Within r2SCAN, an O atom (bonded to 1 In and 2 Ga; 3.62 Å from the defect) at interstitial H (charge +1; as a hydroxyl; nearest metals Ga at 2.4 Å, Zn at 2.6 Å, Ga at 2.6 Å, Ga at 3.1 Å and Zn at 3.1 Å) in amorphous InGaZnO4 (remark: such values missed their lab check; a learned potential made the glass) is found to have an oxygen-17 quadrupolar coupling C_Q of 4.16 MHz and an EFG asymmetry parameter η of 0.49.
Pb-doped monoclinic ZrO<sub>2</sub> (P21/c) with Pb on 3.12% of cation sites and charge-compensating vacancies on 1.56% of O sites (stress-free, one quasi-random Zr31PbO63 cell) was studied in r2SCAN+rVV10, where its mean static relative permittivity at constant strain equals 20.4, its smallest principal component of the clamped static dielectric tensor equals 16.8, its second-largest principal static permittivity at constant strain equals 21.6 and its ε<sub>max</sub>^S (static, largest principal value) equals 22.8.
Within rev-vdW-DF2//r2SCAN+rVV10, SiH<sub>3</sub>Cl adsorbed on clean Ge(100)-(2×2), primitive cell, buckled dimers (coverage 0.78 per nm², intact) (remark: the same calculation in r2SCAN+rVV10 missed its lab check; at best metastable, as a reacted form is lower in r2SCAN+rVV10) is found to have a ΔE<sub>ads</sub> (negative means binding) of -0.39 eV.
Within CCSD(T)-corrected RPA+rSE//r2SCAN+rVV10, EtSH adsorbed on bare α-quartz SiO2(0001), closed by siloxane bridges (coverage 0.70 per nm², intact) (remark: not checked against measurements) is found to have a ΔE<sub>ads</sub> (negative means binding) of -0.26 eV.
A Si monovacancy in hafnon (HfSiO<sub>4</sub>) (charge -3, spin 1/2, about Cs symmetry, nucleus: O with 2 Hf at 2.05 to 2.13 Å and 1 O at 2.22 Å, with the most spin) was studied in PBEsol on HSE06 geometries (remark: this charge is never the stable one), where its a<sub>iso</sub>(¹⁷O) equals -48.4 MHz, its ¹⁷O anisotropic hfi parameter (A∥ − a)/2 equals -110 MHz, its ¹⁷O nuclear quadrupole coupling e²Qq/h equals -11.6 MHz and its spin density integrated over the atom's Voronoi cell equals 0.736 electrons.
Rh(111) with adsorbed CH<sub>2</sub>CHCHCO was studied in rev-vdW-DF2 (remark: this method missed its lab check), where its binding energy to the surface (negative if bound) equals -3.00 eV and its formation energy w.r.t. CH<sub>4</sub>(g) + H<sub>2</sub>O(g) + H<sub>2</sub>(g) equals 3.42 eV.
The reaction C6H11O* + H* → C6H12O at a full inhibitor layer of 3-hexyne (bound by hexyne + H* → C6H11*; 2.7 per nm²) on amorphous MoO3 with 4.1 OH per nm² (a model of molybdenum's native oxide) (1.46 nm² cell) was studied in transition-state theory on optB88-vdW//r2SCAN+rVV10 (remark: r2SCAN+rVV10 missed its lab check on layers' densities and losses; one patch of a glass that a learned potential made; the loss may only thin the layer; the reference surface relaxed to a lower form), where its common logarithm of the net per-site reaction rate in s⁻¹ at 150 °C, competition from other reactions ignored equals -14.3, its common logarithm of the net per-site reaction rate in s⁻¹ at 250 °C, competition from other reactions ignored equals -8.0, its common logarithm of the net per-site reaction rate in s⁻¹ at 350 °C, competition from other reactions ignored equals -3.7 and its common logarithm of the net per-site reaction rate in s⁻¹ at 450 °C, competition from other reactions ignored equals -0.6.
a single Mo adatom at a close-packed step of fcc Co(100) was studied in r2SCAN+rVV10 (remark: the adatom is metastable, as it's lower once it enters or rearranges the surface), where its energy change on moving from the terrace to the foot of the step equals -0.872 eV.
Within ωB97M(2)//PBE0-D3(BJ), the gas-phase reaction SiH3Cl + HF → SiH2FCl + H2 is found to have a ΔH<sub>rxn</sub> at 298 K of -124.7 kJ mol⁻¹.
Na on the Ti site in anatase TiO<sub>2</sub> was studied in r2SCAN (remark: this charge state isn't settled), where its sodium Bader net charge at a total defect charge of +3 equals 0.88 e, its sodium Bader net charge at a total defect charge of +2 equals 0.87 e, its sodium Bader net charge at a total defect charge of +1 equals 0.87 e, its sodium Bader net charge at a total defect charge of 0 equals 0.86 e and its sodium Bader net charge at a total defect charge of -3 equals 0.86 e.
two H sitting in one O vacancy of amorphous In-Ga-Zn oxide having In:Ga:Zn = 3:2:1 (mean over sites) was studied in HISS + transition-state theory with r2SCAN prefactors (remark: a learned potential made the glass; not checked against measurements; in r2SCAN it would probably ionise first at some sites), where its log10 hop frequency per second over the lowest barrier taking two H bonded to metals to one H bonded to a metal plus a hydroxyl, charge 0, 100 °C equals -6.2, its log10 hop frequency per second over the lowest barrier taking two H bonded to metals to one H bonded to a metal plus a hydroxyl, charge 0, 250 °C equals -0.7 and its log10 hop frequency per second over the lowest barrier taking two H bonded to metals to one H bonded to a metal plus a hydroxyl, charge 0, 400 °C equals 2.4.
C [P63/mmc] (graphitic structure, in tension along [10-10], other stresses relaxed) was studied in r2SCAN+rVV10, where its minimum acoustic wave modulus ρv_min² (15% strain in tension) equals 3.3 GPa.